Calculated properties

Ni(CH3C(CH2)CH3)(tmeda)Cl adsorbed on Al/Ni-terminated NiAl(110), tmeda: tetramethylethylenediamine | RPBE//rev-vdW-DF2 (remark: the same calculation in rev-vdW-DF2 missed its lab check) | formation energy (against Ni(s), CH4(g), NH3(g), HCl(g) and H2(g)) 11.05 eV
zincblende SiGe in F-43m, Tc_Si center, an ordered alloy, net spin 1 μB at charge 0 and 0 μB at charge -1 | r²SCAN + one-dimensional multiphonon theory with HSE06 coupling (remark: other routes probably dominate; such values missed their lab check badly, and real capture can be far faster) | direct multiphonon capture cross-section at 300 K (electron capture at charge 0) 1.6e-23 cm²
oxygen vacancy in amorphous In–Ga–O (In:Ga = 1:5), mean over 3 sites with 4 Ga around the O site | HSE06 (remark: a learned potential made the glass; not checked against measurements) | lowest single-hop barrier (charge +2, the vacancy moves) 1.04 eV
bare RuAl(110), surface Ru atom (bonded to 6 Al and 4 Ru, and to Sn of the adsorbate; level with the adsorbate-free surface's top heavy atom) beside reacted Sn(NMe2)4 (split into C6H18N3Sn (on Al and Ru) and C2H6N (on Al and Ru)), coverage 1.00 per nm² | RPBE ΔSCF on r²SCAN+rVV10 geometries (remark: its lab check passed, but had no case like this; other products may be lower) | core-level Ru 3d5/2 binding-energy shift (relative to the substrate's own line) 0.11 eV
CCl4 adsorbed on hydroxylated α-Al2O3(0001), with 15.3 bridging OH per nm², coverage 0.73 per nm², intact | RPBE-D3//r²SCAN+rVV10 (remark: not checked against measurements) | adsorption energy (negative if bound) -0.42 eV
Rh(Me-amd)(CO)2 adsorbed on Al/Rh-terminated RhAl(110), Me-amd: N,N'-dimethylacetamidinate | rev-vdW-DF2 (remark: this method missed its lab check) | adsorption energy (negative if bound) -3.02 eV | formation energy (against Rh(s), CH4(g), NH3(g), H2O(g) and H2(g)) 6.13 eV
Al-terminated C15 Al2Y(111) with a flat, clean surface, cut with its top layer 1.70 Å above the next (Y) layer, primitive surface cell | r2SCAN | relaxation of the top interlayer spacing (negative if it contracts) -15.6 %
Si(111) terminated with one F per outermost Si atom, etch step (*Si)3Si• + CCl4(g) → (*Si)3SiCl + CCl3(g) (the dangling bond taking Cl from CCl4), 1.15 nm² cell | HSE06-D3(BJ)//r²SCAN+rVV10 with a ωB97M-V cluster correction (remark: r2SCAN+rVV10 missed its lab check on barriers; no saddle was found; semilocal DFT tends to lower or remove radicals' barriers; the barrier from the intact adsorbed state is unknown) | overall barrier (largest rise from any state to a later one, desorption included) 0.28 eV
amorphous Zn2SiO4, reaction Si-O + HF → Si-F + H-O of one molecule with one Si-O bond, at one 1.6 Å bond picked for a low transition state, with the attacked Si bonded to 4 O, and the leaving O to 1 Si and 1 Zn at an angle of 109° to the bond | r²SCAN+rVV10 (remark: not checked against measurements; a learned potential made the glass; other bonds change too; the search is unsure in glasses with a metal; the molecule is no longer intact at the start) | energy of the molecule beside the bond before it reacts (relative to the free gas and the empty glass) -1.26 eV
m-HfO2, (Si_Hf + Cu_i) complex, in its lowest form at each charge | HSE06 (remark: the supercell may bias an open shell's anisotropy; not checked against measurements) | slope of the formation energy with tensile biaxial strain in the (001) plane (charge +2, Fermi level at the valence band top) 168 meV/% | slope of the formation energy with tensile strain under uniaxial stress along [100] (charge +2, Fermi level at the valence band top) 90 meV/%
P21/c HfO2 with 6.25% of the cations replaced by La, charge-balanced by O vacancies at 1.56% site concentration, clamped to the polar phase's (001) plane at +3% biaxial strain, in its own lowest orientation, one quasi-random Hf30La2O63 cell | PBEsol (remark: not checked against measurements) | computed band gap (counting any defect levels) 3.60 eV
the reaction Al(CH3CH(CH2)CH3)2I* → Al(CH3CH(CH2)CH3)2* + I* on Al-terminated γ-TiAl(110) | r²SCAN+rVV10//rev-vdW-DF2 (remark: this method puts whole depositions too far uphill; the slab's lower magnetic state isn't used) | reaction energy (each species adsorbed separately) -0.04 eV
wurtzite Al0.75Sc0.25N with Mg on 2.08% of the cation sites and Si on 2.08% of the cation sites, stress-free, one quasi-random Al34Sc12SiMgN48 cell | HSE06 (remark: not checked against measurements) | lattice constant a 3.220 Å | lattice constant c 5.006 Å
gaseous Nb(NtBu)F, name: (tert-butylimido)fluoroniobium | PBE0-D3(BJ)//ωB97X-D3(BJ) (remark: the singlet is spin-contaminated, so the true gap is probably about twice this) | electronic energy of the singlet relative to the triplet 0.23 eV
Cu in Fm-3m, free-standing 0.76 nm thick (110) film, 6 atomic layers, with 5.5 O atoms/nm² adsorbed in an ordered layer on the top face, 300 K, current along [001] | PBEsol on rescaled r²SCAN geometries (remark: not checked against measurements) | ballistic conductance per width 6.21 G₀/nm | ballistic conductance per cross-sectional area 0.637 ×10¹⁵ S/m² | ratio to the bulk's ballistic conductance per area 0.570 | ratio to the bulk's conductivity (at the same constant relaxation time) 0.277 | ratio to the clean film's ballistic conductance (along the same crystal direction) 0.601
Ru(10-15) with adsorbed cyclo-C(CC)CCHCHCHCH | rev-vdW-DF2 | net Bader charge on the adsorbate -1.28 e | work function change on adsorption (one adsorbate per 1.35 nm²) -0.40 eV | highest harmonic wavenumber of the adsorbate 3088 cm-1